* CoVI5 (space group P-1): r2SCAN+U+rVV10 maximum local moment m$_{max}$ 2.60 μ_B, net magnetization 0.00 T, FM stabilisation energy against the most favourable competing order -3 meV per magnetic atom